First-principles data

compound & case & method & remark & result \\
\hline
In-Zn-O in the amorphous phase (In:Zn at. ratio 1:2) & O atom (bonded to 1 In and 3 Zn; 2.40 Å from the defect) at an O vacancy (charge 0; the missing O was bonded to 2 In and 2 Zn; nearest metals Zn at 1.5 Å, Zn at 1.6 Å, In at 2.3 Å, In at 2.6 Å and Zn at 2.9 Å) & r2SCAN & such values missed their lab check; a learned potential made the glass & ¹⁷O quadrupole coupling C_Q (eQV_zz/h) 1.79 MHz; η (EFG) 0.21 \\
a-In–Ga–Zn–O with cation ratio In:Ga:Zn = 2:3:1 & O atom (bonded to 1 In and 2 Ga; 2.75 Å from the defect) at an O vacancy holding one H (charge -1; as H on metal; the missing O was bonded to 2 In and 2 Ga; nearest metals Ga at 1.8 Å, In at 2.4 Å, Ga at 2.5 Å, In at 3.1 Å and In at 3.3 Å) & r2SCAN & such values missed their lab check; a learned potential made the glass; it may ionize in a larger cell; metals trap two of the electrons, and in HSE06 such forms are almost never as stable as charge +1 & ¹⁷O quadrupole coupling C_Q (eQV_zz/h) 4.20 MHz; η (EFG) 0.51 \\
amorphous In$_{2}$O$_{3}$ (a-In$_{2}$O$_{3}$) & O atom (bonded to 3 In at 2.05 to 2.08 Å), quenched sample no. 7, free of defects & r2SCAN & such values missed their lab check; a learned potential made the glass & ¹⁷O quadrupole coupling C_Q (eQV_zz/h) 5.84 MHz; η (EFG) 0.08 \\
a-In–Ga–Zn–O with cation ratio In:Ga:Zn = 1:1:4 & O atom (bonded to 4 Zn; 3.44 Å from the defect) at an O vacancy (charge 0; the missing O was bonded to 4 Zn; nearest metals Zn at 1.6 Å, Zn at 1.9 Å, Zn at 1.9 Å, Zn at 3.0 Å and In at 3.6 Å) & HSE06 on r2SCAN geometries & such values missed their lab check; a learned potential made the glass & ¹⁷O quadrupole coupling C_Q (eQV_zz/h) 2.30 MHz \\
Ga-Zn-O in the amorphous phase (Ga:Zn at. ratio 1:1) & O atom (bonded to 3 Ga; 2.66 Å from the defect) at an O vacancy with one H 2.4 Å away (charge -1; as H on metal; the missing O was bonded to 1 Ga and 2 Zn; the metals nearest to the vacant site are Ga at 1.4 Å, Zn at 1.6 Å, Zn at 1.7 Å, Ga at 3.3 Å and Ga at 3.4 Å) & HSE06 on r2SCAN geometries & such values missed their lab check; a learned potential made the glass; metals trap two of the electrons & ¹⁷O quadrupole coupling C_Q (eQV_zz/h) 5.96 MHz \\
a-In–Ga–Zn–O with cation ratio In:Ga:Zn = 3:1:1 & O atom (bonded to 3 In at 2.08 to 2.18 Å), quenched sample no. 7, free of defects & r2SCAN & such values missed their lab check; a learned potential made the glass & ¹⁷O quadrupole coupling C_Q (eQV_zz/h) 4.67 MHz; η (EFG) 0.63 \\
a-In–Ga–Zn–O with cation ratio In:Ga:Zn = 1:4:1 & O atom (bonded to 1 In, 1 Ga and 1 Zn; to 2 In and 1 Ga without the defect; 3.62 Å from the defect) at interstitial H (charge -1; as a hydroxyl; nearest metals Ga at 2.4 Å, Ga at 2.5 Å, Ga at 2.6 Å, Ga at 3.0 Å and In at 3.1 Å) & HSE06 on r2SCAN geometries & such values missed their lab check; a learned potential made the glass; metals trap two of the electrons, and in HSE06 such forms are almost never as stable as charge +1 & ¹⁷O quadrupole coupling C_Q (eQV_zz/h) 5.10 MHz \\
In-Ga-O in the amorphous phase (In:Ga at. ratio 1:5) & O atom (bonded to 2 In and 1 Ga; to 1 In and 2 Ga without the defect; 2.80 Å from the defect) at an O vacancy holding one H (charge +1; as H on metal; the missing O was bonded to 1 In and 2 Ga; nearest metals Ga at 1.6 Å, In at 2.3 Å, Ga at 2.7 Å, Ga at 2.9 Å and Ga at 3.2 Å) & HSE06 on r2SCAN geometries & such values missed their lab check; a learned potential made the glass; includes a lasting rearrangement of the glass & ¹⁷O quadrupole coupling C_Q (eQV_zz/h) 4.89 MHz \\
In-Zn-O in the amorphous phase (In:Zn at. ratio 2:1) & O atom (bonded to 4 In; 2.98 Å from the defect) at interstitial H (charge +1; as a hydroxyl; nearest metals In at 2.5 Å, In at 2.6 Å, Zn at 2.7 Å, In at 2.8 Å and Zn at 2.9 Å) & LAK on r2SCAN geometries & such values missed their lab check; a learned potential made the glass & ¹⁷O quadrupole coupling C_Q (eQV_zz/h) 3.55 MHz \\
a-In–Ga–Zn–O with cation ratio In:Ga:Zn = 1:1:2 & O atom (bonded to 2 In and 1 Ga; to 2 In, 1 Ga and 1 Zn without the defect; 3.42 Å from the defect) at interstitial H (charge -1; as a hydroxyl; nearest metals Ga at 2.3 Å, Zn at 2.5 Å, Ga at 2.5 Å, Ga at 2.8 Å and Zn at 3.0 Å) & HSE06 on r2SCAN geometries & such values missed their lab check; a learned potential made the glass; metals trap two of the electrons, and in HSE06 such forms are almost never as stable as charge +1; includes a lasting rearrangement of the glass & ¹⁷O quadrupole coupling C_Q (eQV_zz/h) 5.30 MHz \\
amorphous In-Ga-Zn oxide (In:Ga:Zn = 4:1:1) & O atom (bonded to 3 In and 1 Zn; 3.93 Å from the defect) at interstitial H (charge -1; as a hydroxyl; nearest metals Zn at 2.4 Å, In at 2.6 Å, In at 2.7 Å, In at 3.0 Å and In at 3.3 Å) & HSE06 on r2SCAN geometries & such values missed their lab check; a learned potential made the glass; metals trap two of the electrons, and in HSE06 such forms are almost never as stable as charge +1; includes a lasting rearrangement of the glass & ¹⁷O quadrupole coupling C_Q (eQV_zz/h) 3.55 MHz \\
amorphous In-Ga oxide (In:Ga = 2:1) & O atom (bonded to 2 In and 1 Ga at 1.89 to 2.04 Å), defect-free, quenched sample 6 & r2SCAN & such values missed their lab check; a learned potential made the glass & ¹⁷O quadrupole coupling C_Q (eQV_zz/h) 5.68 MHz; η (EFG) 0.29 \\
In-Ga-O in the amorphous phase (In:Ga at. ratio 3:1) & O atom (bonded to 4 In; 2.72 Å from the defect) at an O vacancy holding one H (charge -1; as H on metal; the missing O was bonded to 4 In; nearest metals In at 2.0 Å, In at 2.3 Å, In at 2.3 Å, In at 2.3 Å and In at 3.6 Å) & HSE06 on r2SCAN geometries & such values missed their lab check; a learned potential made the glass; it may ionize in a larger cell; metals trap two of the electrons, and in HSE06 such forms are almost never as stable as charge +1; the sign means little, as η is near 1 & ¹⁷O quadrupole coupling C_Q (eQV_zz/h) -2.33 MHz \\
In-Zn-O in the amorphous phase (In:Zn at. ratio 5:1) & O atom (bonded to 3 In; 2.86 Å from the defect) at interstitial H (charge -1; as H on metal; nearest metals In at 1.9 Å, In at 2.0 Å, In at 2.9 Å, In at 3.1 Å and In at 3.3 Å) & LAK on r2SCAN geometries & such values missed their lab check; a learned potential made the glass; usually not the lowest form at this charge; includes a lasting rearrangement of the glass & ¹⁷O quadrupole coupling C_Q (eQV_zz/h) 4.13 MHz \\
a-In–Ga–Zn–O with cation ratio In:Ga:Zn = 2:1:1 & O atom (bonded to 2 In, 1 Ga and 1 Zn; 2.76 Å from the defect) at an O vacancy (charge 0; the missing O was bonded to 1 In and 2 Ga; nearest metals Ga at 1.1 Å, Ga at 1.7 Å, In at 2.6 Å, In at 3.0 Å and Zn at 3.3 Å) & LAK on r2SCAN geometries & such values missed their lab check; a learned potential made the glass; the sign means little, as η is near 1 & ¹⁷O quadrupole coupling C_Q (eQV_zz/h) -3.11 MHz \\
Ga-Zn-O in the amorphous phase (Ga:Zn at. ratio 1:2) & O atom (bonded to 1 Ga and 3 Zn; 3.91 Å from the defect) at an O vacancy (charge 0; the missing O was bonded to 3 Ga and 1 Zn; nearest metals Ga at 1.6 Å, Ga at 1.7 Å, Ga at 2.1 Å, Zn at 2.4 Å and Ga at 3.1 Å) & r2SCAN & such values missed their lab check; a learned potential made the glass & ¹⁷O quadrupole coupling C_Q (eQV_zz/h) 2.49 MHz; η (EFG) 0.54 \\